Calculated properties

The reaction O-H* + Hf(MeCp)2Me(OMe) → O-Hf(MeCp)2Me* + MeOH (Hf(MeCp)2Me(OMe) = methoxo(methyl)bis(methylcyclopentadienyl)hafnium) at a full inhibitor layer of (dimethylamino)trimethylsilane (bound by SiMe3(NMe2) + H* → SiC3H9* + C2H7N; 2.5 per nm²) on OH-terminated amorphous HfO2 (6.7 OH nm⁻²) (1.19 nm² slab cell, gas phase at 10 Pa) was studied in transition-state theory on r2SCAN+rVV10 (remark: not checked against measurements; a surface atom is drawn up, over an unknown barrier; an unconfirmed saddle; one patch of a glass that a learned potential made; with estimated vibrations), where its Arrhenius activation energy of the reaction from the adsorbed state (250 °C) equals 2.33 eV, its log10 of the prefactor of the reaction from the adsorbed state in s⁻¹ (250 °C) equals 10.8, its log10 of the rate constant of the reaction from the adsorbed state in s⁻¹ (250 °C) equals -11.6, its log10 of the reverse rate constant in s⁻¹ (250 °C) equals 10.1 and its log10 of the reaction probability per collision (250 °C) equals -23.5.
SiOH_ad → OH_ad + Si_ad on Si-terminated Mo5Si3 (110) was studied in r2SCAN+rVV10//rev-vdW-DF2 (remark: not checked against measurements), where its reaction energy (each species adsorbed separately) equals 0.38 eV.
Within r2SCAN-D4//ωB97X-D3(BJ), gaseous HfCl3(Me-amd) (name: trichloro(N,N'-dimethylacetamidinato)hafnium) (remark: not checked against measurements) is found to have a vertical ionization energy of 8.38 eV, an adiabatic ionization energy of 8.03 eV, a vertical electron affinity of 0.27 eV, an adiabatic electron affinity of 0.66 eV and an anion vertical detachment energy of 1.72 eV.
polar orthorhombic (Pca21) Hf0.5Zr0.5O2 with La on 6.25% of the cation sites and compensating vacancies on 1.56% of the O sites ((111) film at +1% biaxial strain, one quasi-random Hf15Zr15La2O63 cell, single domain, axis 1 the long one and 3 along the polarization as counted from fluorite) was studied in r²SCAN (remark: not checked against measurements), where its elastic constant C44 equals 81 GPa, its elastic constant C55 equals 66 GPa and its elastic constant C66 equals 101 GPa.
Within transition-state theory on RPBE with r2SCAN+rVV10's prefactor, a single Mo adatom on Ta(110) with Ir in a quarter of its top layer (remark: not checked against measurements; the added element's arrangement is assumed; the prefactor is assumed, and may be tenfold off) is found to have a rate per path of exchange with a surface atom (25 °C) of 1.1e-07 s⁻¹, a rate per path of exchange with a surface atom (100 °C) of 0.0010 s⁻¹, a rate per path of exchange with a surface atom (250 °C) of 36 s⁻¹ and a rate per path of exchange with a surface atom (400 °C) of 12000 s⁻¹.
The screw-type threading dislocation in gallium(III) nitride (GaN) [P6_3mc, hexagonal] (Burgers vector [0001], line along [0001], core structure: double 6 ring, with bonds between like atoms, dipole array with cores 19 Å apart) was studied in HSE06 on r2SCAN geometries (remark: the same calculation in r2SCAN missed its lab check), where its core energy above that of the lowest structure in r2SCAN equals 0.022 eV/Å.
Within LAK ΔSCF on r2SCAN geometries, the amorphous oxide of Ga and Zn in the atomic ratio 1:5 (sample 1, generated by quenching, no defect introduced) (remark: such values missed their lab check; a learned potential made the glass) is found to have a change in the mean binding-energy difference O 1s less Ga 2p (relative to crystalline β-Ga2O3) of -0.02 eV and a change in the mean binding-energy difference O 1s less Zn 2p (relative to crystalline ZnO) of -0.11 eV.
a pair of neutral Sr and Mo atoms in vacuum (lowest-energy electronic state found) was studied in scalar-relativistic r2SCAN, where its energy of the next electron configuration found above the lowest (2.6 Å apart) equals 0.19 eV, its energy of the next electron configuration found above the lowest (2.8 Å apart) equals 0.23 eV and its energy of the next electron configuration found above the lowest (3 Å apart) equals 0.57 eV.
defective TiO2 (structure type α-PbO2) with 1 O missing and 2 Ti substituted by Ga in 16 f.u. (lowest-energy config. found, stress σ = 0, s.g. P1) was studied in r2SCAN+rVV10 (remark: not checked against measurements; the α-PbO2-type cell's phonons weren't tested), where its shortest lattice constant equals 4.531 Å, its middle lattice constant equals 4.897 Å, its longest lattice constant equals 5.493 Å, its volume per formula unit equals 30.46 Å³ and its largest displacement from an ideal site equals 0.29 Å.
Within ωB97M-V/C-PCM//B3LYP-D4, hydrolysis of the Si–Ge bond in the SiGe cluster model SiH(GeH3)2-GeH3 by H2O in aqueous solution (extra explicit H2O: 3, medium: pure water, mechanism: associative) (remark: this method missed its lab check; ωB97M-V's barriers for Ge and SiGe are far above those from measured etch rates) is found to have a Gibbs energy barrier at 25 °C (largest rise from the reactants or any minimum reached first) of 132.9 kJ/mol and a log10 of the Eyring rate per bond in s⁻¹ (25 °C, in pure water) of -10.5.
CH3OH on N/Ti-terminated TiN(100) was studied in rev-vdW-DF2 (remark: this method missed its lab check), where its adsorption energy (negative if bound) equals -0.73 eV and its formation energy (against CH4(g), H2O(g) and H2(g)) equals 0.44 eV.
The Ge_Zn defect in zinc telluride (ZnTe) was studied in r2SCAN+rVV10 with HSE06 band edges (remark: such peaks were too low in GaN), where its emission peak if radiative (electron capture at charge +1) equals 1.20 eV.